Simulation summary

Ba4AsBr5 [Immm]
functional: MACE-MPA-0 (machine-learned potential)
lowest optical-branch frequency at the BZ center (negative for an imaginary mode): 30.28 cm⁻¹

Cr-Nb-Ga compound Cr4NbGa3 [I4/mmm]
functional: PET-OMat-S (machine-learned potential)
lowest optical-branch frequency at the BZ center (negative for an imaginary mode): 126.9 cm⁻¹

AgHg2GaS4 (silver mercury gallium sulfide) [I-42m]
functional: LDA
lowest optical-branch frequency at the BZ center (negative for an imaginary mode): 18.74 cm⁻¹

Zr4PtCu [I422]
functional: EAM (force field)
lowest optical-branch frequency at the BZ center (negative for an imaginary mode): 76.61 cm⁻¹

CdCr2GeO6 [R3]
functional: PBEsol
lowest optical-branch frequency at the BZ center (negative for an imaginary mode): 112.6 cm⁻¹

copper(II) tantalate (CuTa2O6) [P-42_1m]
functional: SevenNet-l3i5 (machine-learned potential)
lowest optical-branch frequency at the BZ center (negative for an imaginary mode): 48.74 cm⁻¹

MoV3O8 [P2/m]
functional: PET-OMat-S (machine-learned potential)
remark: doubtful: it relaxed to a cell whose proportions differ from the given one's by over 8%
lowest optical-branch frequency at the BZ center (negative for an imaginary mode): 124.1 cm⁻¹

C15Bi2O15W3 [P-1], at 1 GPa
functional: rVV10
remark: doubtful: the cell isn't fully relaxed
lowest optical-branch frequency at the BZ center (negative for an imaginary mode): 17.77 cm⁻¹

Cu-In-Sn compound Cu12In3Sn [P4/mmm]
functional: SevenNet-l3i5 (machine-learned potential)
lowest optical-branch frequency at the BZ center (negative for an imaginary mode): 39.23 cm⁻¹

Nb-Cr-Ru compound Nb2Cr3Ru [R-3m]
functional: MACE-MPA-0 (machine-learned potential)
lowest optical-branch frequency at the BZ center (negative for an imaginary mode): 42.92 cm⁻¹

InZr4SnN4 [Cm]
functional: PET-OMAD-S (machine-learned potential)
lowest optical-branch frequency at the BZ center (negative for an imaginary mode): 56.99 cm⁻¹

Pt3Ni4 [R3]
functional: EAM (force field)
lowest optical-branch frequency at the BZ center (negative for an imaginary mode): 87.36 cm⁻¹